Calculated properties

Calculations on the reaction Cu(P(CH3)3)(Cp)* → Cu(Cp)* + P(CH3)3* on Al-terminated θ-CuAl2(001) precovered with 3.3 (Cp) per nm² (A = 1.83 nm²) with harmonic transition-state theory on r2SCAN+rVV10//rev-vdW-DF2 (remark: the same calculation in rev-vdW-DF2 missed its lab check on clean surfaces' barriers; the barrier may be far too high, as the path may not begin at the reactant's lowest pose; the layer rearranges into a higher form than its reference, and a lower one may exist; the search may have missed a lower arrangement of the layer; may be too fast, as any rise to the separated fragments isn't counted) yield a log10(k_1/s⁻¹), forward step, T = 200 °C of -2.7, a log10(k_1/s⁻¹), forward step, T = 300 °C of -0.3, a log10(k_1/s⁻¹), forward step, T = 400 °C of 1.5 and a common logarithm of the reaction probability per surface collision from the gas phase at 300 °C, layer blocking not included of -11.9.
With harmonic transition-state theory on RPBE//rev-vdW-DF2, we obtain for AlI3* → AlI2* + I* on Cl-precovered, Al-terminated Al3Ti(110) (10.0 Cl/nm²) (A = 1.4 nm²) (remark: the surface itself rearranges; the layer has a lower arrangement that the search missed; may include a further rebuilding of the surface; may be too fast, as any rise to the separated fragments isn't counted; the reactant is unbound in this method, so this means little) a log10(k_1/s⁻¹), forward step, T = 200 °C of -2.3, a log10(k_1/s⁻¹), forward step, T = 300 °C of 0.3 and a log10(k_1/s⁻¹), forward step, T = 400 °C of 2.1.
With harmonic transition-state theory on r2SCAN+rVV10//rev-vdW-DF2, we obtain for the surface reaction Si3H8(ad) → SiH3SiHSiH3(ad) + H(ad) on the Si termination of tetragonal WSi2(112) in the presence of preadsorbed Si (9.6 atoms per nm²) (A = 1.24 nm²) (remark: the same calculation in rev-vdW-DF2 missed its lab check on clean surfaces' barriers) a log10(k_1/s⁻¹), forward step, T = 200 °C of 9.0, a log10(k_1/s⁻¹), forward step, T = 300 °C of 9.4, a log10(k_1/s⁻¹), forward step, T = 400 °C of 9.8 and a log10 of the fraction of gas-phase collisions with the surface that lead to reaction at 300 °C of -1.1.
Calculations on the reaction TiF4* → TiF3* + F* on Al-terminated γ-TiAl(110) precovered with 6.6 C2H5 per nm² (A = 1.37 nm²) with harmonic transition-state theory on rev-vdW-DF2 (remark: this method missed its lab check on clean surfaces' barriers; the surface itself rearranges; the layer rearranges into a higher form than its reference, and a lower one may exist; may include a further rebuilding of the surface; may be too fast, as any rise to the separated fragments isn't counted) yield a log10(k_1/s⁻¹), forward step, T = 200 °C of 10.9, a log10(k_1/s⁻¹), forward step, T = 300 °C of 11.3 and a log10(k_1/s⁻¹), forward step, T = 400 °C of 11.5.
Calculations on Ir(cyclo-C(CH2)CHCHCHCH)* → Ir* + cyclo-C(CH2)CHCHCHCH* on Ir(211) with harmonic transition-state theory on rev-vdW-DF2 (remark: this method missed its lab check on barriers; an adsorbate's ring lies on the surface, and has nearly left its metal) yield a log10(k_1/s⁻¹), forward step, T = 200 °C of 2.3, a log10(k_1/s⁻¹), forward step, T = 300 °C of 4.2 and a log10(k_1/s⁻¹), forward step, T = 400 °C of 5.6.
Calculations on the reaction ScCp2* → Sc(Cp)* + (Cp)* on Sc/Si-terminated ScSi(010) (axes c < a < b) with harmonic transition-state theory on optB88-vdW//rev-vdW-DF2 (remark: the same calculation in rev-vdW-DF2 missed its lab check on barriers; DFT didn't follow the whole path) yield a log10(k_1/s⁻¹), forward step, T = 200 °C of 1.5, a log10(k_1/s⁻¹), forward step, T = 300 °C of 3.7, a log10(k_1/s⁻¹), forward step, T = 400 °C of 5.3 and a log10 of the reverse rate constant in s⁻¹ at 300 °C, per site at unit coverages of 10.0.
Calculations on the reaction SiH3SiH* → SiH3* + SiH* on Co/Si-terminated CoSi2(110) with harmonic transition-state theory on rev-vdW-DF2 (remark: this method missed its lab check on barriers; the barrier may be far too high, as the path may not begin at the reactant's lowest pose) yield a log10(k_1/s⁻¹), forward step, T = 200 °C of 2.8, a log10(k_1/s⁻¹), forward step, T = 300 °C of 4.7, a log10(k_1/s⁻¹), forward step, T = 400 °C of 6.1 and a log10 of the reverse rate constant in s⁻¹ at 300 °C, per site at unit coverages of 3.1.
With harmonic transition-state theory on RPBE//rev-vdW-DF2, we obtain for the reaction cyclo[CCHCHCHCH]* → cyclo[CCCHCHCH]* + H* on Si/Ti-terminated C54-TiSi2(131) (axes a < b < c) a log10(k_1/s⁻¹), forward step, T = 200 °C of 2.9, a log10(k_1/s⁻¹), forward step, T = 300 °C of 4.7, a log10(k_1/s⁻¹), forward step, T = 400 °C of 6.0 and a log10 of the reverse rate constant in s⁻¹ at 300 °C, per site at unit coverages of 5.7.
With harmonic transition-state theory on RPBE//rev-vdW-DF2, we obtain for HCHO* → HCO* + H* on Al/Cu-terminated η2-CuAl(001) (axes b < c < a) a log10(k_1/s⁻¹), forward step, T = 200 °C of 4.8, a log10(k_1/s⁻¹), forward step, T = 300 °C of 6.2, a log10(k_1/s⁻¹), forward step, T = 400 °C of 7.2, a log10 of the reverse rate constant in s⁻¹ at 300 °C, per site at unit coverages of 11.0 and a log10 of the fraction of gas-phase collisions with the surface that lead to reaction at 300 °C of 0.0.
Calculations on the reaction Ni(CH2CHCH2)(Cp)* + H* → Ni(Cp)* + CH3CHCH2* on Si-terminated NiSi2(111) precovered with 5.2 H per nm² (A = 1.15 nm²) with harmonic transition-state theory on optB88-vdW//rev-vdW-DF2 (remark: the same calculation in rev-vdW-DF2 missed its lab check on clean surfaces' barriers; the barrier may be too high, as the path starts above the reactants' lowest state; a lower path, on which other bonds change too, may exist; the path may rise further; only an estimate, as no saddle converged; may be too fast, as any rise to the separated fragments isn't counted) yield a common logarithm of the rate constant of the forward reaction in s⁻¹ per site, at 200 °C and unit coverages of -5.3, a common logarithm of the rate constant of the forward reaction in s⁻¹ per site, at 300 °C and unit coverages of -2.0 and a common logarithm of the rate constant of the forward reaction in s⁻¹ per site, at 400 °C and unit coverages of 0.3.
With harmonic transition-state theory on r2SCAN+rVV10//rev-vdW-DF2, we obtain for the elementary reaction MoCl4(ads) + SiCl3(ads) → MoCl3(ads) + SiCl4(ads) on Mo/Si-terminated tetr-MoSi2(110) (remark: the same calculation in rev-vdW-DF2 missed its lab check on barriers) a common logarithm of the rate constant of the forward reaction in s⁻¹ per site, at 200 °C and unit coverages of 2.3, a common logarithm of the rate constant of the forward reaction in s⁻¹ per site, at 300 °C and unit coverages of 4.3, a common logarithm of the rate constant of the forward reaction in s⁻¹ per site, at 400 °C and unit coverages of 5.6 and a log10 of the reverse rate constant in s⁻¹ at 300 °C, per site at unit coverages of 10.4.
With harmonic transition-state theory on RPBE//rev-vdW-DF2, we obtain for the reaction Ru(CH3CH(CH2)CH3)Cl3* → RuCl3* + CH3CH(CH2)CH3* on Al/Ru-terminated RuAl(110) a log10(k_1/s⁻¹), forward step, T = 200 °C of 6.8, a log10(k_1/s⁻¹), forward step, T = 300 °C of 8.0, a log10(k_1/s⁻¹), forward step, T = 400 °C of 8.9 and a log10 of the reverse rate constant in s⁻¹ at 300 °C, per site at unit coverages of 11.1.
Calculations on the dissociation of adsorbed Rh(CH2CHCH2)3 into adsorbed Rh(CH2CHCH2)2(CH2CHCH) and H on CH2CHCH2-precovered Rh(111) (1.9 CH2CHCH2 per nm²) (A = 1.57 nm²) with harmonic transition-state theory on r2SCAN+rVV10//rev-vdW-DF2 (remark: the same calculation in rev-vdW-DF2 missed its lab check on clean surfaces' barriers; the barrier may be far too high, as the path may not begin at the reactant's lowest pose; the slab's lower magnetic state isn't used; may be too fast, as any rise to the separated fragments isn't counted) yield a log10(k_1/s⁻¹), forward step, T = 200 °C of 2.8, a log10(k_1/s⁻¹), forward step, T = 300 °C of 4.7 and a log10(k_1/s⁻¹), forward step, T = 400 °C of 6.1.
With harmonic transition-state theory on optB88-vdW//rev-vdW-DF2, we obtain for the reaction MoF5* → MoF4* + F* on Mo(110) precovered with 10.7 Si per nm² (1.12 nm² cell) (remark: the same calculation in rev-vdW-DF2 missed its lab check on clean surfaces' barriers; a ligand has nearly left the adsorbed molecule; may be too fast, as any rise to the separated fragments isn't counted) a log10(k_1/s⁻¹), forward step, T = 200 °C of 11.9, a log10(k_1/s⁻¹), forward step, T = 300 °C of 12.0 and a log10(k_1/s⁻¹), forward step, T = 400 °C of 12.0.
With harmonic transition-state theory on optB88-vdW//rev-vdW-DF2, we obtain for Si(CH3)2(N(C(CH3)(NCH3))(CH3))* dissociation to Me-amd* and Si(CH3)2* on a cobalt (0001) surface (Me-amd: N,N'-dimethylacetamidinate) (remark: the same calculation in rev-vdW-DF2 missed its lab check on barriers) a log10(k_1/s⁻¹), forward step, T = 200 °C of 10.0, a log10(k_1/s⁻¹), forward step, T = 300 °C of 10.5, a log10(k_1/s⁻¹), forward step, T = 400 °C of 10.9 and a log10 of the reverse rate constant in s⁻¹ at 300 °C, per site at unit coverages of 9.3.
Calculations on hydrogen loss from adsorbed HCOOH (HCOOH* → HCOO* + H*) on the Ru(0001) slab carrying 1.9 preadsorbed C5H4Me groups per nm² (A = 1.59 nm²) with harmonic transition-state theory on rev-vdW-DF2 (remark: this method missed its lab check on clean surfaces' barriers) yield a log10(k_1/s⁻¹), forward step, T = 200 °C of 12.0, a log10(k_1/s⁻¹), forward step, T = 300 °C of 12.3, a log10(k_1/s⁻¹), forward step, T = 400 °C of 12.4 and a log10 of the reverse rate constant in s⁻¹ at 300 °C, per site at unit coverages of 0.0.
With harmonic transition-state theory on r2SCAN+rVV10//rev-vdW-DF2, we obtain for decomposition of adsorbed SiH3OCH(CH3)2 to adsorbed CH3CH(CH3)O and adsorbed SiH3 on Si/Ti-terminated Ti5Si3(0001) (remark: the same calculation in rev-vdW-DF2 missed its lab check on barriers; run without spin, with rev-vdW-DF2's change with spin added; the program warned about an electronic state; the barrier may be too low, as DFT didn't follow the whole path; it probably has a faster way to split) a log10(k_1/s⁻¹), forward step, T = 200 °C of 9.3, a log10(k_1/s⁻¹), forward step, T = 300 °C of 10.0, a log10(k_1/s⁻¹), forward step, T = 400 °C of 10.5, a log10 of the reverse rate constant in s⁻¹ at 300 °C, per site at unit coverages of -2.1 and a log10 of the fraction of gas-phase collisions with the surface that lead to reaction at 300 °C of 0.0.
With harmonic transition-state theory on RPBE//rev-vdW-DF2, we obtain for cleavage of C2H6* into C2H5* + H* on a D0₂₃ ZrAl3(110) slab terminated by Al a log10(k_1/s⁻¹), forward step, T = 200 °C of -3.4, a log10(k_1/s⁻¹), forward step, T = 300 °C of -0.9, a log10(k_1/s⁻¹), forward step, T = 400 °C of 0.9, a log10 of the reverse rate constant in s⁻¹ at 300 °C, per site at unit coverages of 2.9 and a log10 of the fraction of gas-phase collisions with the surface that lead to reaction at 300 °C of -15.4.
Calculations on the reaction cyclo[C(CH3)(SiI2)CHCHCHCH]* → cyclo[C(CH3)(SiI)CHCHCHCH]* + I* on Si-terminated HfSi(210) (axes b < c < a) with harmonic transition-state theory on rev-vdW-DF2 (remark: this method missed its lab check on barriers) yield a log10(k_1/s⁻¹), forward step, T = 200 °C of 11.9, a log10(k_1/s⁻¹), forward step, T = 300 °C of 12.2, a log10(k_1/s⁻¹), forward step, T = 400 °C of 12.4 and a log10 of the reverse rate constant in s⁻¹ at 300 °C, per site at unit coverages of 10.0.
With harmonic transition-state theory on rev-vdW-DF2, we obtain for Al(CH3)2(Cp)* ⟶ Al(CH3)2* + (Cp)* on Al/Ir-terminated IrAl (110) (remark: this method missed its lab check on barriers; an adsorbate's ring lies on the surface, and has nearly left its metal) a log10(k_1/s⁻¹), forward step, T = 200 °C of 7.5, a log10(k_1/s⁻¹), forward step, T = 300 °C of 8.6 and a log10(k_1/s⁻¹), forward step, T = 400 °C of 9.4.
With harmonic transition-state theory on RPBE//rev-vdW-DF2, we obtain for the reaction Ni(CH2CHCH2)(Cp)* → Ni(cyclo[CCHCHCHCH])(CH2CHCH2)* + H* on Ni/Si-terminated NiSi(111) precovered with 1.9 (Cp) per nm² (A = 1.54 nm²) (remark: may be too fast, as any rise to the separated fragments isn't counted) a log10(k_1/s⁻¹), forward step, T = 200 °C of 1.1, a log10(k_1/s⁻¹), forward step, T = 300 °C of 3.3, a log10(k_1/s⁻¹), forward step, T = 400 °C of 4.9 and a common logarithm of the reaction probability per surface collision from the gas phase at 300 °C, layer blocking not included of -14.2.
With harmonic transition-state theory on r2SCAN+rVV10//rev-vdW-DF2, we obtain for CHCHCHCHCH* + O* -> CHCHCHCHC* + OH* on Pt (111) (remark: the same calculation in rev-vdW-DF2 missed its lab check on barriers) a common logarithm of the rate constant of the forward reaction in s⁻¹ per site, at 200 °C and unit coverages of -0.6, a common logarithm of the rate constant of the forward reaction in s⁻¹ per site, at 300 °C and unit coverages of 1.9, a common logarithm of the rate constant of the forward reaction in s⁻¹ per site, at 400 °C and unit coverages of 3.6 and a log10 of the reverse rate constant in s⁻¹ at 300 °C, per site at unit coverages of 0.5.
Calculations on cleavage of Si3H8* into SiH3SiHSiH3* + H* on a δ-Ni2Si(100) slab (cell axes b < a < c) terminated by Ni and pre-covered by 13.4 Si per nm² (A = 1.05 nm²) with harmonic transition-state theory on r2SCAN+rVV10//rev-vdW-DF2 (remark: the same calculation in rev-vdW-DF2 missed its lab check on clean surfaces' barriers) yield a log10(k_1/s⁻¹), forward step, T = 200 °C of 9.8, a log10(k_1/s⁻¹), forward step, T = 300 °C of 10.2, a log10(k_1/s⁻¹), forward step, T = 400 °C of 10.6 and a log10 of the fraction of gas-phase collisions with the surface that lead to reaction at 300 °C of -1.4.
With harmonic transition-state theory on optB88-vdW//rev-vdW-DF2, we obtain for H elimination from adsorbed SiH3CH3 to adsorbed SiH2CH3 on Si-terminated IrSi(011) (lattice axes b < a < c) carrying 7.6 preadsorbed Si/nm² (A = 1.57 nm²) (remark: the same calculation in rev-vdW-DF2 missed its lab check on clean surfaces' barriers) a log10(k_1/s⁻¹), forward step, T = 200 °C of 8.8, a log10(k_1/s⁻¹), forward step, T = 300 °C of 9.2, a log10(k_1/s⁻¹), forward step, T = 400 °C of 9.5, a log10 of the reverse rate constant in s⁻¹ at 300 °C, per site at unit coverages of 2.6 and a log10 of the fraction of gas-phase collisions with the surface that lead to reaction at 300 °C of -1.9.